First-principles data

TaRh₂Al (I4/mmm) / r²SCAN / density of states within about 0.2 eV of the Fermi level: 0.404 states/eV per atom / mean Fermi velocity: 3.731 10⁵ m/s / Drude plasma energy (mean over directions): 3.492 eV / Drude plasma energy (in the basal plane): 2.826 eV / Drude plasma energy (along c): 4.540 eV / resistivity times mean free path, ρλ (mean over directions): 22.98 10⁻¹⁶ Ω m²
LaSn₂Ge₂ (P-3m1), lattice parameters set to LaGa₂Ge₂ values / r²SCAN / density of states within about 0.2 eV of the Fermi level: 0.561 states/eV per atom / Drude plasma energy (mean over directions): 5.312 eV / Drude plasma energy (in the basal plane): 5.161 eV / Drude plasma energy (along c): 5.602 eV / resistivity times mean free path, ρλ (mean over directions): 12.73 10⁻¹⁶ Ω m² / resistivity times mean free path, ρλ (in the basal plane): 13.29 10⁻¹⁶ Ω m²
In₃AsS₂ (Immm) / MS-PBEl / density of states within about 0.2 eV of the Fermi level: 0.251 states/eV per atom
TiAu₅ (Cmmm) / r²SCAN / density of states within about 0.2 eV of the Fermi level: 0.554 states/eV per atom / spin polarisation near the Fermi level: 27.35 % / largest spin moment on one atom: 0.829 μB